Calculated properties

Within PBE0@PBE, ordered Hg$_{0.5}$Zn$_{0.5}$S (P3m1) (under biaxial strain of +0.8% in the (0001) plane) is found to have a calculated direct gap E$_g$,dir of 1.972 eV.